First-principles data

formula; symmetry; functional; formation energy [eV per atom]
Bi₂Sn₂Ca; R3̄m, no. 166; DFT-r2SCAN; -0.31
Ag₃TeSe₄; C2/m, no. 12; DFT-PBEsol; -0.04
Zn₃Mg₃Se₂Te₄; P3m1, no. 156; DFT-PBEsol; -0.72
Pb₂SeTe; Pmn2₁, no. 31; vdW-DF3-opt1; -0.45